Simulation summary

Sn<sub>2</sub>Pb<sub>2</sub>Se<sub>3</sub>S, two-dimensional crystal
functional: PBEsol
remark: doubtful: the cell and its end members may not have kept one structure
mixing energy relative to isostructural PbSnS<sub>2</sub> and PbSnSe<sub>2</sub> sheets: 15.12 meV per atom